GeS$_2$ glass, reaction S-S + HF → S-F + H-S of one molecule with one S-S bond, at one 2.06 Å bond picked for a low transition state, with the attacked S bonded to 2 S, and the leaving S to 1 S and 1 Ge at an angle of 96° to the bond, with the molecule beside it, before it reacts
functional: r2SCAN+rVV10
remark: a learned potential made the glass
net atomic charge on the attacked S (Bader): 0.04 e
Bader charge q(S) of the leaving atom: -0.38 e
Bader charge of the molecule-derived F: -0.79 e
net Bader charge on the transferring H: 0.74 e

unfunctionalized a-InGaZnO$_4$, reaction H2S → SH* + H* (dissociative adsorption), 1.16 nm² cell
functional: r2SCAN+rVV10
remark: this method missed its lab check on barriers; no saddle was found; one patch of a glass that a learned potential made; the barrier from the intact adsorbed state is unknown
activation barrier (from the start of the path): 0.00 eV

nitrogen substituting for oxygen in amorphous indium zinc oxide with In:Zn = 2:1, at an O site originally bonded to In at 2.05 Å, In at 2.11 Å, In at 2.13 Å
functional: DD-PBE0
remark: a learned potential made the glass; not checked against measurements, and a related check on crystals missed; one site in one model
(+1/-1) transition level below the conduction band: 0.78 eV
(+1/-1) transition level above the valence band: 1.84 eV

gaseous [CuF]2, name: copper monofluoride dimer
functional: CCSD(T)//ωB97X-D3(BJ)
remark: not checked against measurements
vertical EA: 1.98 eV
adiabatic electron affinity: 2.08 eV
E(neutral) − E(anion) at the anion's equilibrium geometry: 2.34 eV